Calculated properties

| crystal | symmetry | system | theory | remark | result |
|---|---|---|---|---|---|
| (101̄0)-oriented MgCuSb surface | P6₃mc | 7.5 Å film | MS0 | doubtful: it includes the strain energy of another functional's geometry | surface formation energy 0.98 J/m2 |
| Ti2C | P-3m1 | (11-20) surface, 9.1 Å film | HSE | - | work function φ 3.27 eV |
| LiNi₂P₂ | I4/mmm | cadmium substitutional on lithium (Cd_Li), 1 in 5 | WC | - | N(E) within ~0.4 eV of E_F 0.495 states/eV per atom |
| Rb₂LiInF₆ | Fm3̄m | - | r²SCAN | - | calculated largest energy gap near the Fermi level 6.508 eV; calculated highest occupied to lowest unoccupied eigenvalue gap 6.508 eV |
| LaAu₉Zn₃ | P1̄ | - | WC | - | N(E) within ~0.4 eV of E_F 0.343 states/eV per atom |
| (1 1 0)-oriented Sr₃Pd₂Ge₄ surface | C2/m | 7.8 Å film | HSE | doubtful: it includes the strain energy of another functional's geometry | surface formation energy 0.87 J/m2 |
| montebrasite (LiHAlPO₅) | - | lead substitutional on aluminum (Pb_Al) (site 1 of 2), 1 in 4 | r2SCAN+rVV10 | - | energy of substitution 7.98 eV |
| kyanite (Al₂SiO₅) | P1̄ | mercury substitutional on aluminum (Hg_Al) (site 2 of 4), 1 in 8 | HSE | - | a-axis length 5.722 Å; b lattice parameter 7.262 Å; c 7.909 Å; mean dopant–neighbour distance over the 6 closest atoms 2.178 Å; change in cell volume per atom 5.478 % |